When Ba3ZrTi2O9 in P4/mmm (-3% (100) biaxial strain) is calculated with GGA-PBEsol, the m_e* is 0.62 m_e.